Formula	Case	Functional	Remark	Result
the reaction CH3C(CH2)N* → CH3C(CH)N* + H* on Mo(321)	-	harmonic transition-state theory on optB88-vdW//rev-vdW-DF2	the same calculation in rev-vdW-DF2 missed its lab check on barriers	log₁₀ of the forward rate constant k_f (s⁻¹) at 200 °C 9.3; log₁₀ of the forward rate constant k_f (s⁻¹) at 300 °C 10.1; log₁₀ of the forward rate constant k_f (s⁻¹) at 400 °C 10.6; log10 of the reverse rate constant in s⁻¹ at 300 °C, per site at unit coverages 3.4
reaction Ru(C2H5)Cp(CO)2* → Ru(C2H5)Cp(CO)* + CO* on Ru(0001) precovered with 5.0 C2H5 per nm²	simulation cell of 1.59 nm² in the surface plane	harmonic transition-state theory on rev-vdW-DF2	this method missed its lab check on clean surfaces' barriers; the layer rearranges into a higher form than its reference, and a lower one may exist; the search may have missed a lower arrangement of the layer; may be too fast, as any rise to the separated fragments isn't counted	log₁₀ of the forward rate constant k_f (s⁻¹) at 200 °C 6.6; log₁₀ of the forward rate constant k_f (s⁻¹) at 300 °C 7.8; log₁₀ of the forward rate constant k_f (s⁻¹) at 400 °C 8.6; log10 of the reactive sticking probability at 300 °C, assuming no blocking by the layer -3.7